DFT results

Sc8As3Te3Se (R-3m), neutral H interstitial, 30-atom cell / mBEEF / density of states within about 0.4 eV of the Fermi level 0.531 states/eV per atom